First-principles data

Ge-I, complex formed by a substitutional N impurity and a substitutional C impurity, at the measured lattice, charge -2, spin 1/2, about C1 symmetry, nucleus: Ge with 4 Ge at 2.45 to 2.53 Å, 2.53 Å from the atom with the most spin by DD-PBE0 on HSE06 geometries (remark: probably depends on the cell's size; rough, as it's sensitive to the k-mesh; the isotropic part lacks core polarization) -> isotropic ⁷³Ge hyperfine constant -20.0 MHz, anisotropic ⁷³Ge hyperfine coupling constant b (A∥ = a + 2b) -2.99 MHz